Simulation summary

- Ag<sub>3</sub>NpCl<sub>8</sub> in R-3m: r2SCAN+rVV10 mean Bader basin volume (Ag) 18.5 Å³, mean Bader basin volume (Np) 18.0 Å³, mean Bader basin volume (Cl) 28.5 Å³
- FeCo15Ni4 in P4/mmm: r2SCAN mean Bader basin volume (Fe) 10.6 Å³, mean Bader basin volume (Co) 10.7 Å³, mean Bader basin volume (Ni) 11.0 Å³
- C<sub>5</sub>H<sub>7</sub>N<sub>3</sub>O<sub>4</sub> in P-1: r2SCAN+rVV10 mean Bader basin volume (C) 8.6 Å³, mean Bader basin volume (H) 4.6 Å³, mean Bader basin volume (O) 16.5 Å³, mean Bader basin volume (N) 11.0 Å³
- Cu<sub>5</sub>Mn<sub>2</sub>O<sub>2</sub>(PO<sub>4</sub>)<sub>4</sub> in C2: r2SCAN+U mean Bader basin volume (Cu) 10.7 Å³, mean Bader basin volume (Mn) 7.8 Å³, mean Bader basin volume (P) 2.8 Å³, mean Bader basin volume (O) 13.7 Å³
- C<sub>9</sub>H<sub>10</sub>F<sub>6</sub>O<sub>5</sub> in P2<sub>1</sub>: r2SCAN+rVV10 mean Bader basin volume (C) 5.8 Å³, mean Bader basin volume (H) 5.5 Å³, mean Bader basin volume (O) 15.1 Å³, mean Bader basin volume (F) 14.9 Å³
- Mg<sub>9</sub>InSn<sub>2</sub> in P4/mmm: r2SCAN mean Bader basin volume (Mg) 10.4 Å³, mean Bader basin volume (In) 56.7 Å³, mean Bader basin volume (Sn) 57.5 Å³
- C<sub>24</sub>H<sub>18</sub>N<sub>4</sub>O<sub>6</sub>PdS<sub>2</sub> in P-1: r2SCAN+rVV10 mean Bader basin volume (N) 12.0 Å³, mean Bader basin volume (H) 6.3 Å³, mean Bader basin volume (Pd) 19.4 Å³, mean Bader basin volume (C) 10.6 Å³, mean Bader basin volume (O) 19.4 Å³, mean Bader basin volume (S) 5.7 Å³
- LaPd<sub>3</sub>Au<sub>2</sub> in P6/mmm: r2SCAN mean Bader basin volume (La) 21.6 Å³, mean Bader basin volume (Pd) 18.5 Å³, mean Bader basin volume (Au) 19.8 Å³
- LuCu<sub>5</sub> in F-43m: r2SCAN mean Bader basin volume (Lu) 13.6 Å³, mean Bader basin volume (Cu) 13.7 Å³
- LiPd<sub>3</sub>Al in Cmcm: r2SCAN mean Bader basin volume (Li) 2.9 Å³, mean Bader basin volume (Pd) 19.7 Å³, mean Bader basin volume (Al) 6.3 Å³
- TlSrSeCl in R3m: r2SCAN+rVV10 mean Bader basin volume (Tl) 35.8 Å³, mean Bader basin volume (Sr) 19.1 Å³, mean Bader basin volume (Se) 37.1 Å³, mean Bader basin volume (Cl) 35.6 Å³
- Li<sub>2</sub>ZnAt<sub>4</sub> in I-42m: r2SCAN+rVV10 mean Bader basin volume (Li) 4.2 Å³, mean Bader basin volume (Zn) 17.3 Å³, mean Bader basin volume (At) 58.5 Å³
- KLiYF<sub>5</sub> in P2<sub>1</sub>/c: r2SCAN mean Bader basin volume (K) 18.5 Å³, mean Bader basin volume (Li) 3.1 Å³, mean Bader basin volume (Y) 11.6 Å³, mean Bader basin volume (F) 15.0 Å³
- RhAu7 in Fm-3m: r2SCAN mean Bader basin volume (Rh) 15.8 Å³, mean Bader basin volume (Au) 17.2 Å³
- LuBi<sub>3</sub>O<sub>4</sub>Cl<sub>4</sub> in Amm2: r2SCAN+rVV10 mean Bader basin volume (Lu) 12.6 Å³, mean Bader basin volume (Bi) 18.2 Å³, mean Bader basin volume (O) 11.6 Å³, mean Bader basin volume (Cl) 26.2 Å³
- ordered CaMg<sub>0.5</sub>Zn<sub>4.5</sub> in R-3m: r2SCAN mean Bader basin volume (Ca) 13.9 Å³, mean Bader basin volume (Mg) 8.4 Å³, mean Bader basin volume (Zn) 19.6 Å³